First-principles data

| compound | system | theory | remark | result |
|---|---|---|---|---|
| Cu(111) with adsorbed CHC(O)CO | - | r²SCAN+rVV10//rev-vdW-DF2 | the same calculation in rev-vdW-DF2 missed its lab check | ΔE_f (vs. CH4(g), H2O(g), H2(g)) 6.72 eV |
| CCHC on Ru(0001) with 9.8 preadsorbed O atoms per nm² | surface cell area 1.02 nm² | rev-vdW-DF2 | this method missed its lab check on clean surfaces | formation energy relative to CH4(g) and H2(g) 4.41 eV; change in E_ads with respect to the pristine surface (positive = less strongly bound) 1.14 eV |